First-principles data

compound; symmetry; system; functional; result
Ga6PAs2Sb3; Pm; +1.5% uniaxial strain along [001], other dimensions held; DFT (PBE); "mean distance to the nearest neighbour 2.525 Å; shortest distance from As to its first shell of neighbours 2.493 Å; longest distance from As to its first shell of neighbours 2.543 Å"
NaInClI; No. 123; with the lattice vectors of NaLiClI; DFT (PBEsol); "mean distance to the nearest neighbour 2.855 Å; mean distance from the In site to its 6 nearest neighbours 2.914 Å"
SnZnO2; No. 156; with the lattice vectors of CdZnO2; DFT (PBEsol); "mean distance to the nearest neighbour 2.050 Å; mean distance from the Sn site to its 4 nearest neighbours 2.263 Å"
CoCuZn4Hg4; No. 35; uniaxially strained by -3.6% along [100], zero transverse strain; DFT (PBE); "mean distance to the nearest neighbour 2.488 Å; shortest distance from Cu to its first shell of neighbours 2.415 Å; longest distance from Cu to its first shell of neighbours 2.752 Å"
SnGeSi2O8; No. 71; [001]–[100] shear strain: +4.5%; DFT (PBEsol); "mean distance to the nearest neighbour 1.815 Å; shortest distance from Si to its first shell of neighbours 1.785 Å; longest distance from Si to its first shell of neighbours 1.911 Å"
AuCu3Sn4; P-6m2; +5.4% shear strain between [1-100] and [0001]; DFT (PBEsol); "mean distance to the nearest neighbour 2.580 Å; shortest distance from Au to its first shell of neighbours 2.649 Å; longest distance from Au to its first shell of neighbours 2.882 Å"
Li2Pd3SeO8; No. 166; with the lattice vectors of Li2Pd3TeO8; DFT (PBE); "mean distance to the nearest neighbour 1.943 Å; mean distance from the Se site to its 6 nearest neighbours 1.855 Å"
WTiS3Se; No. 156; with the lattice vectors of WSnS3Se; rev-vdW-DF2; "mean distance to the nearest neighbour 2.479 Å; mean distance from the Ti site to its 6 nearest neighbours 2.454 Å"
ordered Ta0.4Nb0.6N; No. 187; under biaxial strain of +1.6% in the (0001) plane, other dimensions fixed; DFT (PBEsol); "mean distance to the nearest neighbour 2.234 Å; shortest distance from Nb to its first shell of neighbours 2.235 Å; longest distance from Nb to its first shell of neighbours 2.244 Å"
ZrAl3; Pm-3m; on the lattice of RhAl3; DFT (PBE); "mean distance to the nearest neighbour 2.739 Å; mean distance from the Zr site to its 12 nearest neighbours 2.739 Å"
WS2 (tungsten disulfide); -; sheet, -1% in-plane biaxial strain; DFT (PBE); "mean distance to the nearest neighbour 2.422 Å; height between the outermost atoms 3.509 Å; shortest distance from W to its first shell of neighbours 2.400 Å; longest distance from W to its first shell of neighbours 2.758 Å"
K2PbSnBr6; No. 123; with the lattice vectors of K2PbSnI6; DFT (PBE); "mean distance to the nearest neighbour 3.332 Å; mean distance from the Br site to its 2 nearest neighbours 3.162 Å"